Simulation summary

r2SCAN+rVV10 predicts that monoclinic PbSn2GeTe4 (#8) has a theoretical density of 6.78 g cm⁻³, an energy relative to competing phases of 24 meV/atom and a cohesive energy per atom of 3.27 eV/atom.
r2SCAN0 predicts that Rb3ReO5 (P-421m) has a volume of 19 Å3/atom.
r2SCAN gives the (010) surface of orthorhombic Co2Pt (#63) a vacuum work function of 5.0 eV.
DD-RSH-CAM with spin-orbit coupling gives GeSi5 (P-3m1) a theoretical band-gap energy of 0.9 eV.